Relaxed structures from a DFT study of Ga on Ge's site in Ge4Se3S (P-1)

They can include metastable forms and reference structures, such as a clean host or a free molecule. Learned potentials proposed many of the starting structures, and made any amorphous part.

A periodic cell (GaGe31S8Se24, net moment 1 μB), relaxed in DD-RSH-CAM:
64
Lattice="-11.7588 0.0165 -0.0215 3.5389 -2.9523 -10.8487 -3.7098 -11.5476 0.0072" pbc="T T T"
Ge -6.973 -7.653 -9.56
Ge -11.759 -13.42 -9.536
Ge -5.843 -13.439 -9.51
Ge -1.084 -7.667 -9.501
Ge -4.513 -4.795 -9.462
Ge -9.334 -10.566 -9.45
Ge -3.432 -10.57 -9.441
Ge 1.355 -4.793 -9.423
Se -7.041 -5.123 -9.25
Se -8.351 -13.808 -9.236
Se -5.951 -10.909 -9.231
Se -9.47 -8.03 -9.231
Se -3.582 -8.035 -9.217
Se -1.163 -5.133 -9.199
Se -2.483 -13.808 -9.142
Se -0.088 -10.917 -9.136
S -8.855 -10.927 -7.084
S -9.946 -5.161 -7.079
S -4.077 -5.141 -7.082
S -3.018 -10.91 -7.048
Se -6.548 -7.981 -7.045
Se -0.67 -8.009 -6.984
Se -7.593 -2.235 -7.047
Se -1.736 -2.2 -6.989
Ge -8.787 -13.335 -6.734
Ge -6.482 -10.526 -6.74
Ge -9.896 -7.565 -6.722
Ge -4.03 -7.546 -6.716
Ge -7.562 -4.774 -6.749
Ge -1.699 -4.754 -6.707
Ge -2.92 -13.292 -6.629
Ge -0.657 -10.553 -6.639
Ge -10.228 -9.724 -4.159
Ge -7.913 -6.922 -4.169
Ga -8.936 -1.199 -4.218
Ge -3.111 -1.147 -4.163
Ge -4.359 -9.727 -4.12
Ge -2.043 -6.932 -4.14
Ge 0.43 -3.98 -4.145
Ge -5.445 -3.946 -4.147
Se -10.15 -12.26 -3.912
S -8.961 -3.602 -3.872
Se -4.302 -12.268 -3.802
S -7.855 -9.327 -3.807
S -1.989 -9.326 -3.76
Se -11.28 -6.495 -3.848
Se -5.394 -6.491 -3.845
S -3.069 -3.556 -3.79
Se -10.753 -9.368 -1.663
Se -8.351 -6.439 -1.665
Se -11.852 -3.579 -1.671
Se -5.995 -3.565 -1.666
Se -9.462 -0.656 -1.739
Se -3.569 -0.668 -1.659
Se -4.9 -9.351 -1.635
Se -2.488 -6.446 -1.636
Ge -8.523 -3.895 -1.488
Ge -13.273 -9.694 -1.409
Ge -7.422 -9.683 -1.433
Ge -2.62 -3.912 -1.418
Ge -6.079 -1.032 -1.397
Ge -10.839 -6.836 -1.337
Ge -4.984 -6.821 -1.336
Ge -0.166 -1.071 -1.301

A periodic cell (GaGe31S8Se24, charge -1), relaxed in DD-RSH-CAM:
64
Lattice="-11.7588 0.0165 -0.0215 3.5389 -2.9523 -10.8487 -3.7098 -11.5476 0.0072" pbc="T T T"
Ge -11.762 -13.425 -9.572
Ge -6.977 -7.649 -9.556
Ge -5.869 -13.442 -9.525
Ge -9.328 -10.576 -9.453
Ge -1.076 -7.647 -9.508
Ge -4.549 -4.789 -9.493
Ge -3.416 -10.588 -9.418
Ge 1.349 -4.782 -9.443
Se -8.376 -13.812 -9.229
Se -2.485 -13.811 -9.171
Se -5.941 -10.904 -9.223
Se -0.08 -10.92 -9.188
Se -3.569 -8.052 -9.207
Se -9.468 -8.042 -9.221
Se -7.066 -5.123 -9.23
Se -1.174 -5.115 -9.213
S -8.85 -10.923 -7.076
S -9.958 -5.134 -7.085
S -4.088 -5.141 -7.101
Se -7.606 -2.223 -7.072
S -2.977 -10.916 -7.027
Se -6.542 -7.996 -7.046
Se -0.664 -7.979 -7.005
Se -1.775 -2.211 -7.027
Ge -8.792 -13.333 -6.717
Ge -12.372 -10.54 -6.667
Ge -6.475 -10.537 -6.732
Ge -9.91 -7.535 -6.715
Ge -4.03 -7.535 -6.719
Ge -7.578 -4.755 -6.725
Ge -1.714 -4.744 -6.722
Ge -2.925 -13.303 -6.602
Ga -12.756 -12.652 -4.36
Ge -11.286 -3.979 -4.16
Ge -10.19 -9.763 -4.146
Ge -4.356 -9.731 -4.144
Ge -7.917 -6.93 -4.118
Ge -2.033 -6.946 -4.138
Ge -5.475 -3.925 -4.124
Ge -3.155 -1.126 -4.121
Se -10.123 -12.264 -3.871
S -8.944 -3.646 -3.854
Se -4.327 -12.265 -3.837
S -7.819 -9.342 -3.78
S -1.982 -9.339 -3.789
Se -11.273 -6.52 -3.846
Se -5.399 -6.475 -3.833
S -3.096 -3.54 -3.792
Se -10.747 -9.388 -1.653
Se -11.847 -3.578 -1.668
Se -9.445 -0.66 -1.682
Se -4.866 -9.357 -1.642
Se -8.35 -6.459 -1.626
Se -2.478 -6.431 -1.639
Se -6.001 -3.577 -1.646
Se -3.548 -0.664 -1.616
Ge -8.54 -3.898 -1.511
Ge -13.279 -9.719 -1.418
Ge -7.389 -9.68 -1.403
Ge -2.612 -3.895 -1.428
Ge -6.072 -1.033 -1.386
Ge -10.842 -6.865 -1.337
Ge -4.964 -6.83 -1.326
Ge -0.143 -1.056 -1.325

A periodic cell (GaGe31S8Se24, net moment 1 μB), relaxed in DD-RSH-CAM:
64
Lattice="-11.7588 0.0165 -0.0215 3.5389 -2.9523 -10.8487 -3.7098 -11.5476 0.0072" pbc="T T T"
Ge -6.974 -7.649 -9.552
Ge -11.759 -13.419 -9.537
Ge -5.856 -13.433 -9.51
Ge -1.089 -7.663 -9.508
Ge -4.516 -4.793 -9.451
Ge -9.336 -10.561 -9.449
Ge -3.44 -10.569 -9.438
Ge 1.354 -4.794 -9.425
Se -8.36 -13.805 -9.226
Se -2.487 -13.809 -9.16
Se -5.961 -10.904 -9.225
Se -0.092 -10.913 -9.156
Se -9.472 -8.026 -9.23
Se -3.589 -8.033 -9.217
Se -7.045 -5.121 -9.241
Se -1.167 -5.13 -9.206
S -8.864 -10.92 -7.083
S -3.015 -10.912 -7.054
S -9.951 -5.149 -7.081
S -4.076 -5.14 -7.075
Se -6.551 -7.979 -7.038
Se -0.675 -8.002 -6.993
Se -7.606 -2.222 -7.045
Se -1.735 -2.201 -6.994
Ge -8.799 -13.328 -6.728
Ge -6.49 -10.524 -6.735
Ge -0.647 -10.549 -6.659
Ge -9.904 -7.554 -6.724
Ge -4.03 -7.547 -6.714
Ge -7.567 -4.762 -6.744
Ge -1.694 -4.754 -6.714
Ge -2.918 -13.303 -6.65
Ge -10.244 -9.716 -4.151
Ge -7.919 -6.923 -4.168
Ge -5.445 -3.949 -4.151
Ge -3.105 -1.153 -4.17
Ge -4.363 -9.729 -4.125
Ge -2.049 -6.931 -4.14
Ge 0.42 -3.97 -4.135
Ga -8.941 -1.197 -4.136
Se -10.164 -12.254 -3.898
S -8.968 -3.592 -3.852
Se -4.293 -12.271 -3.808
S -7.868 -9.327 -3.805
S -1.993 -9.329 -3.763
Se -11.286 -6.49 -3.847
Se -5.399 -6.494 -3.845
S -3.067 -3.561 -3.794
Se -10.769 -9.357 -1.656
Se -8.356 -6.442 -1.662
Se -11.858 -3.573 -1.662
Se -5.989 -3.569 -1.666
Se -3.564 -0.67 -1.666
Se -9.47 -0.643 -1.69
Se -4.904 -9.351 -1.64
Se -2.491 -6.444 -1.637
Ge -8.516 -3.903 -1.469
Ge -13.292 -9.671 -1.409
Ge -7.426 -9.684 -1.432
Ge -2.626 -3.91 -1.419
Ge -6.068 -1.037 -1.385
Ge -10.85 -6.826 -1.337
Ge -4.988 -6.821 -1.335
Ge -0.186 -1.063 -1.302

A periodic cell (GaGe31S8Se24, charge +1), relaxed in HSE06:
64
Lattice="-11.7588 0.0165 -0.0215 3.5389 -2.9523 -10.8487 -3.7098 -11.5476 0.0072" pbc="T T T"
Ge -11.756 -13.41 -9.525
Ge -5.889 -13.41 -9.516
Ge -3.453 -10.563 -9.468
Ge -9.328 -10.539 -9.454
Ge -1.095 -7.651 -9.546
Ge -6.975 -7.638 -9.516
Ge -4.525 -4.783 -9.416
Ge 1.349 -4.792 -9.444
Se -2.501 -13.805 -9.258
Se -3.595 -8.024 -9.257
Se -1.175 -5.12 -9.256
Se -8.379 -13.791 -9.218
Se -5.974 -10.892 -9.234
Se -0.089 -10.895 -9.233
Se -9.471 -8.009 -9.24
Se -7.049 -5.117 -9.213
S -8.881 -10.907 -7.098
S -3.001 -10.922 -7.112
S -9.973 -5.121 -7.105
S -4.069 -5.149 -7.065
Se -6.545 -7.98 -7.024
Se -0.683 -7.976 -7.044
Se -7.636 -2.183 -7.043
Se -1.734 -2.216 -7.021
Ge -8.828 -13.309 -6.759
Ge -2.915 -13.342 -6.785
Ge -6.501 -10.52 -6.758
Ge -0.617 -10.518 -6.772
Ge -4.019 -7.564 -6.752
Ge -9.923 -7.525 -6.761
Ge -1.681 -4.77 -6.765
Ge -7.591 -4.722 -6.755
Ge -2.981 -1.258 -4.316
Ge -4.317 -9.768 -4.162
Ge -7.904 -6.929 -4.198
Ge -2.03 -6.947 -4.16
Ge -5.394 -4.012 -4.203
Ge -10.329 -9.594 -4.108
Ge 0.321 -3.92 -4.09
Se -10.217 -12.194 -3.896
Se -5.382 -6.535 -3.867
Se -4.173 -12.315 -3.837
S -1.952 -9.362 -3.768
S -7.931 -9.32 -3.822
Se -11.283 -6.448 -3.843
S -9.008 -3.571 -3.795
S -3.006 -3.641 -3.832
Ga -8.676 -1.407 -3.399
Se -3.507 -0.712 -1.783
Se -4.9 -9.393 -1.694
Se -8.336 -6.483 -1.675
Se -2.479 -6.484 -1.661
Se -5.942 -3.596 -1.701
Se -10.805 -9.303 -1.621
Se -11.881 -3.568 -1.624
Ge -7.411 -9.736 -1.473
Ge -13.328 -9.516 -1.412
Ge -4.976 -6.866 -1.362
Ge -2.638 -3.95 -1.433
Se -9.553 -0.564 -1.407
Ge -10.848 -6.776 -1.334
Ge -8.432 -4.016 -1.323
Ge -5.941 -1.083 -1.336
Ge -0.327 -1.069 -1.319

A periodic cell (GaGe31S8Se24, charge +1), relaxed in DD-RSH-CAM:
64
Lattice="-11.7588 0.0165 -0.0215 3.5389 -2.9523 -10.8487 -3.7098 -11.5476 0.0072" pbc="T T T"
Ge -1.096 -7.65 -9.56
Ge -11.76 -13.408 -9.532
Ge -5.891 -13.41 -9.528
Ge -3.453 -10.567 -9.473
Ge -9.327 -10.545 -9.461
Ge -6.975 -7.637 -9.529
Ge -4.525 -4.787 -9.42
Ge 1.35 -4.795 -9.45
Se -2.506 -13.806 -9.252
Se -3.598 -8.025 -9.254
Se -1.178 -5.116 -9.258
Se -8.385 -13.793 -9.22
Se -5.978 -10.889 -9.235
Se -0.092 -10.89 -9.233
Se -9.471 -8.013 -9.24
Se -7.052 -5.114 -9.219
S -8.879 -10.905 -7.095
S -3.003 -10.915 -7.109
S -9.971 -5.118 -7.103
S -4.072 -5.143 -7.06
Se -6.551 -7.976 -7.025
Se -0.689 -7.976 -7.046
Se -7.643 -2.184 -7.038
Se -1.744 -2.209 -7.021
Ge -2.924 -13.336 -6.77
Ge -0.617 -10.519 -6.759
Ge -9.926 -7.521 -6.75
Ge -1.684 -4.764 -6.754
Ge -8.83 -13.308 -6.75
Ge -6.501 -10.521 -6.747
Ge -4.023 -7.558 -6.738
Ge -7.59 -4.725 -6.747
Ge -2.99 -1.246 -4.306
Ge -4.326 -9.766 -4.168
Ge -7.904 -6.937 -4.21
Ge -2.029 -6.946 -4.176
Ge -5.395 -4.007 -4.205
Ge -10.321 -9.606 -4.123
Ge 0.332 -3.927 -4.109
Se -10.177 -12.201 -3.891
Se -5.38 -6.535 -3.865
Se -4.181 -12.316 -3.837
S -1.958 -9.36 -3.782
S -7.926 -9.329 -3.823
Se -11.278 -6.455 -3.846
S -8.999 -3.593 -3.801
S -3.009 -3.633 -3.833
Ga -8.662 -1.41 -3.439
Se -3.5 -0.709 -1.768
Se -4.904 -9.385 -1.69
Se -8.333 -6.489 -1.676
Se -2.473 -6.481 -1.665
Se -5.935 -3.602 -1.689
Se -10.807 -9.306 -1.628
Se -11.875 -3.566 -1.634
Ge -7.415 -9.726 -1.46
Ge -13.335 -9.52 -1.42
Ge -2.637 -3.946 -1.43
Se -9.55 -0.567 -1.42
Ge -4.973 -6.858 -1.347
Ge -10.85 -6.779 -1.326
Ge -8.429 -4.018 -1.309
Ge -5.939 -1.089 -1.305
Ge -0.324 -1.066 -1.311
